Calculated properties

Q: What does optB88-vdW//rev-vdW-DF2 give for SiH₂I₂/iPr-dad-covered CoSi₂(111) (Si-terminated, 0.7 iPr-dad/nm²) (1.49 nm² cell, iPr-dad: 1,4-diisopropyl-1,4-diazabutadiene) (remark: the same calculation in rev-vdW-DF2 missed its lab check on clean surfaces; the clean surface's cell may differ in width)?
A: The E_ads − E_ads(clean surface), positive if weaker is -0.18 eV.

Q: What does r²SCAN+rVV10//rev-vdW-DF2 give for CH3CHOH adsorbed on Ru(0001) precovered with 1.3 cod per nm² (1.59 nm² cell, cod: 1,5-cyclooctadiene) (remark: the same calculation in rev-vdW-DF2 missed its lab check on clean surfaces; the clean surface's cell may differ in width)?
A: The E_ads − E_ads(clean surface), positive if weaker is 0.26 eV.

Task: estimate the RPBE//rev-vdW-DF2 result for SiH₂I/CoSi(100) (Co/Si termination, acac precoverage 2.6 × 10¹⁴ cm⁻²) (1.56 nm² cell, acac: acetylacetonate) (remark: the same calculation in rev-vdW-DF2 missed its lab check on clean surfaces; the clean surface's cell may differ in width).
Answer: E_ads − E_ads(clean surface), positive if weaker 0.91 eV

Task: estimate the RPBE//rev-vdW-DF2 result for SiCl4 adsorbed on Ni-terminated δ-Ni2Si(100) (axes b < a < c) precovered with 5.7 CO per nm² (1.05 nm² cell) (remark: the same calculation in rev-vdW-DF2 missed its lab check on clean surfaces; it binds differently on the clean surface).
Answer: E_ads − E_ads(clean surface), positive if weaker 0.32 eV

Task: estimate the r²SCAN+rVV10//rev-vdW-DF2 result for HCOO on Rh(111) with 1.3 hfac nm⁻² preadsorbed (1.57 nm² cell, hfac: hexafluoroacetylacetonate) (remark: the same calculation in rev-vdW-DF2 missed its lab check on clean surfaces; the slab's lower magnetic state isn't used; the clean surface's cell may differ in width).
Answer: E_ads − E_ads(clean surface), positive if weaker -0.13 eV

Task: estimate the RPBE//rev-vdW-DF2 result for MoO2I2 adsorbed on Mo(321) precovered with 12.6 NH per nm² (1.11 nm² cell) (remark: the same calculation in rev-vdW-DF2 missed its lab check on clean surfaces; it may split as it lands; the clean surface was searched harder than the layer).
Answer: E_ads − E_ads(clean surface), positive if weaker 2.55 eV

Task: estimate the r²SCAN+rVV10//rev-vdW-DF2 result for WO₂Cl₂ on Si-terminated tetragonal WSi₂(112) in the presence of preadsorbed chlorine (8.0 × 10¹⁴ atoms/cm²) (lateral cell area: 1.24 nm²) (remark: the same calculation in rev-vdW-DF2 missed its lab check on clean surfaces; the surface itself rearranges; the layer rearranges into a higher form than its reference, and a lower one may exist; an adsorbed state may be short-lived; it may split as it lands; the layer has a lower arrangement that the search missed; may include a further rebuilding of the surface).
Answer: E_ads − E_ads(clean surface), positive if weaker 2.16 eV

Task: estimate the RPBE//rev-vdW-DF2 result for AlH(CH₃) on Al/Ir-terminated IrAl(110) with 7.8 preadsorbed CH₃ per nm² (lateral cell area: 1.02 nm²) (remark: the same calculation in rev-vdW-DF2 missed its lab check on clean surfaces; the surface itself rearranges; the layer rearranges into a higher form than its reference, and a lower one may exist; a bond is so stretched that an adsorbate may be little more than its pieces).
Answer: E_ads − E_ads(clean surface), positive if weaker 2.40 eV

Task: estimate the optB88-vdW//rev-vdW-DF2 result for atomic H adsorbed on Ni/Si-terminated NiSi(111) precovered with 1.9 (EtCp) per nm² (1.54 nm² cell) (remark: the same calculation in rev-vdW-DF2 missed its lab check on clean surfaces; the clean surface's cell may differ in width).
Answer: E_ads − E_ads(clean surface), positive if weaker 0.00 eV

Task: estimate the rev-vdW-DF2 result for TiCl4 adsorbed on Al-terminated Al3Ti(110) precovered with 17.1 Al per nm² (1.4 nm² cell) (remark: this method missed its lab check on clean surfaces; includes a transfer of charge that depends on the cell, and is probably overstated; it binds differently on the clean surface).
Answer: E_ads − E_ads(clean surface), positive if weaker 1.78 eV

Task: estimate the rev-vdW-DF2 result for a TaCl₅ adsorbate on Al-terminated Al₃Ta(110) bearing 4.3 I atoms nm⁻² (lateral cell area: 1.4 nm²) (remark: this method missed its lab check on clean surfaces; it binds differently on the clean surface).
Answer: E_ads − E_ads(clean surface), positive if weaker 1.55 eV

Q: What does optB88-vdW//rev-vdW-DF2 give for SiH₂I₂ on Ru/Si-terminated CsCl-type RuSi(110) precovered with 7.2 Cl atoms per square nanometre (lateral cell area: 0.97 nm²) (remark: the same calculation in rev-vdW-DF2 missed its lab check on clean surfaces; the layer rearranges into a higher form than its reference, and a lower one may exist; an adsorbed state may be short-lived; it may split as it lands; it binds differently on the clean surface)?
A: The E_ads − E_ads(clean surface), positive if weaker is 0.91 eV.